DFT results

trigonal Hf2Ta in P3m1, keeping the Ti2Ta lattice
functional: DFT (LDA)
calculated bandgap energy: 0.00 eV

Ag3VO4 in P-1, +3% biaxial strain in the (001) plane, other dimensions held
functional: mBJ
calculated bandgap energy: 2.02 eV

tetragonal Co2Fe2Pd in I4mm, +2.25% (100) biaxial strain
functional: EAM (force field)
V/N: 12.1 Å³ per atom

trigonal ordered Sn0.25Si0.25Ge0.5 in P3m1
functional: GFN1-xTB (tight binding)
V/N: 25.7 Å³ per atom

B4NP2As in Amm2
functional: PET-OMat-S (machine-learned potential)
E_form: -0.12 eV atom⁻¹

hexagonal LaLiNi in P-62m
functional: DFT-PBE
ρ: 5.447 g cm⁻³
mean NN distance: 2.806 Å
a-axis lattice constant: 7.289 Å
unit cell dimension c: 4.065 Å
average distance from the Li site to its 12 nearest neighbors: 3.052 Å

hexagonal AlC2CdZr4 in P-6m2
functional: PET-OMAD-S (machine-learned potential)
Voigt–Reuss–Hill shear modulus: 57.46 GPa
Hill-averaged Young's modulus: 145.4 GPa
C11: 206.6 GPa
C12: 67.03 GPa
C13: 54.94 GPa
C33: 169.8 GPa

monoclinic ordered Sb2Te0.75Se2.25 in Pm
functional: r²SCAN+D4
remark: doubtful: it includes the strain energy of another functional's geometry
E_form: -0.22 eV atom⁻¹

trigonal Cd2S2SeZn in P3m1
functional: PET-OMAD-S (machine-learned potential)
frequency of the lowest Γ-point optical mode (negative values denote imaginary frequencies): 32.21 1/cm

La2ScRuO6 in P4/mmm, at 6 GPa
functional: MACE-MPA-0 (machine-learned potential)
V/N: 12.6 Å³ per atom

monoclinic O4SiTi in P2
functional: MACE-MPA-0 (machine-learned potential)
V/N: 16.1 Å³ per atom

orthorhombic HfSi8Ti2V in C222
functional: DFT-r2SCAN
DOS near EF (about ±0.4 eV): 0.279 states/eV per atom

wurtzite SeZn
functional: DFT-PBE
frequency of the lowest Γ-point optical mode (negative values denote imaginary frequencies): 50.91 1/cm

tetragonal ordered Hf0.5Zr0.5O2 in P-4m2, (001) plane strained biaxially by +2%, remaining dimensions unchanged
functional: SevenNet-0+D3(BJ) (machine-learned potential)
frequency of the lowest Γ-point optical mode (negative values denote imaginary frequencies): -37.78 1/cm

rhombohedral Al2N5Sc2Y in R-3m
functional: PET-MAD-S 1.6+D3(BJ) (machine-learned potential)
bulk modulus K: 208 GPa

WTiO4 in I-4m2, +2% biaxial strain in the (001) plane, other dimensions held
functional: DFT-PBE
calculated bandgap energy: 0.00 eV